DFT results

| compound | symmetry | system | functional | remark | result |
|---|---|---|---|---|---|
| Cr4AgZnTe8 | No. 216 | - | DFT-r2SCAN | - | volume 26.8 Å³ per atom |
| AgCu2AsSe4 | No. 121 | - | DFT-HSE06 | - | enthalpy of formation -0.22 eV atom⁻¹ |
| Cu2InGaO4 | No. 187 | - | MACE-MPA-0 (machine-learned potential) | - | Voigt–Reuss–Hill shear modulus 44.06 GPa; aggregate Young's modulus Y (VRH) 118.6 GPa; C11 175.2 GPa; C12 83.52 GPa; C13 87.82 GPa; C33 336.7 GPa |
| SrRhO6Br | No. 149 | - | RPA@r2SCAN | - | enthalpy of formation -0.83 eV atom⁻¹ |
| C4H10S | P1 | - | HSE06+D3(BJ) | doubtful: it includes the strain energy of another functional's geometry | enthalpy of formation -0.20 eV atom⁻¹ |
| Cr2B | No. 140 | +2% uniaxial deformation along [001] | DFT-r2SCAN | doubtful: two programs disagree under PBEsol | k (589 nm) 3.834 |
| HfZrTi2Nb4Ge4 | No. 38 | - | DFT-PBEsol | - | density of states within about 0.4 eV of the Fermi energy 0.549 states/eV per atom |
| Cs2U2O7 | C2/m | +1.5% biaxial strain in the (001) plane | DFT-r2SCAN | - | static dielectric constant 14.4 |